1. hexagonal BN, nitrogen on the boron site, at the measured lattice, charge -1, spin 1/2, about Cs symmetry, nucleus: B with 3 N at 1.43 to 1.44 Å, 2.43 Å from the atom with the most spin, mean of 2 alike: r²SCAN on HSE06 geometries (remark: a lower, rearranged state exists) ¹¹B quadrupolar coupling constant CQ 3.58 MHz, net spin within the atom's Voronoi cell 0.012 electrons